First-principles data

Calculations on Pca2₁ HfO2 with Si on 6.25% and Ti on 6.25% of the cation sites (stress-free, one quasi-random Hf28Si2Ti2O64 cell, single domain, axis 1 the long one and 3 along the polarization as counted from fluorite) with DFT-PBEsol (remark: not checked against measurements; the polar phase is strongly distorted) yield a piezoelectric constant d33,f of a clamped film (along c) of -6.97 pm/V. Calculations on polar orthorhombic (Pca21) ZrO2 with Sc on 12.5% of the cation sites and compensating vacancies on 3.12% of the O sites ((001) film at 0% biaxial strain, one quasi-random Zr28Sc4O62 cell, single domain, axis 1 the long one and 3 along the polarization as counted from fluorite) with DFT (LDA) (remark: not checked against measurements; the polar phase is strongly distorted; functionals disagree widely) yield a piezoelectric constant d33,f of a clamped film (along its normal) of 1.67 pm/V. With DFT-r2SCAN, we obtain for orthorhombic Pca2_1 Hf0.5Zr0.5O2 with Gd and Ti on 6.25% and 3.12% of the cation sites and compensating V_O on 1.56% of the O sites (stress-free, one quasi-random Zr15Hf14Gd2TiO63 cell, single domain, axis 1 the long one and 3 along the polarization as counted from fluorite) (remark: not checked against measurements; functionals disagree widely) a piezoelectric constant d33,f of a clamped film (along c) of -3.42 pm/V.